First-principles data

Calculations on monoclinic Ga4Al2Sb2PN3 (Pm, #6) with DFT (PBEsol) yield an average distance between P and its 4 nearest neighbours of 2.329 Å and an average distance between Sb and its 4 nearest neighbours of 2.713 Å.
Calculations on monoclinic ordered In0.4Ga0.4Al0.2As0.8P0.2 (Cm, #8) with DFT (PBEsol) yield an average distance between P and its 4 nearest neighbours of 2.439 Å and an average distance between As and its 4 nearest neighbours of 2.527 Å.
With DFT (PBEsol), we obtain for InGa2Al3As3P3 (P1) an average distance between P and its 4 nearest neighbours of 2.412 Å.
Calculations on monoclinic ordered Ga0.6Al0.4As0.6P0.4 (Cm, #8) with DFT-LDA yield an average distance between P and its 4 nearest neighbours of 2.357 Å and an average distance between As and its 4 nearest neighbours of 2.428 Å.
Calculations on GaAlSbP (Cm) with DFT (PBEsol) yield an average distance between P and its 4 nearest neighbours of 2.403 Å and an average distance between Sb and its 4 nearest neighbours of 2.624 Å.
Calculations on monoclinic InGa2Al3P6 (Cm, #8) with DFT (PBEsol) yield an average distance between P and its 4 nearest neighbours of 2.395 Å.
Calculations on monoclinic Ga5P3NAs (Cm, #8) with DFT (PBE) yield an average distance between P and its 4 nearest neighbours of 2.371 Å and an average distance between N and its 4 nearest neighbours of 2.081 Å.
Calculations on monoclinic Ga4AlP2N3 (Cm, #8) with DFT (PBE) yield an average distance between P and its 4 nearest neighbours of 2.310 Å and an average distance between N and its 4 nearest neighbours of 2.023 Å.
Calculations on InAl3AsPSb2 (Pmm2) with DFT (PBE) yield an average distance between P and its 4 nearest neighbours of 2.517 Å.
With DFT (PBEsol), we obtain for thortveitite-type manganese pyrophosphate (remark: not the ground state) an average distance between P and its 4 nearest neighbours of 1.547 Å.